First-principles data

compound	space group	system	method	remark	result
Sc5As3	P63/mcm	neutral Sc vacancy (15-fold site), 48-atom cell, Sc-rich	r²SCAN	-	formation energy 2.05 eV
AgPdZrMg	F-43m	-	PBEsol	without LO-TO splitting	ω_max(Γ) 251 cm⁻¹
CuCsBr3	C2221	neutral vacancy on the cesium sublattice (18-fold site), relative to the pure elements, supercell of 40 atoms	SOGGA	doubtful: it includes the strain energy of another functional's geometry	formation energy 4.32 eV
Na2FeSe2	Ibam	neutral Fe interstitial, 30-atom cell	LAK	not the ground state	net spin magnetization integrated over the cell 26 Bohr magnetons; largest atomic spin magnetic moment 3.401 Bohr magnetons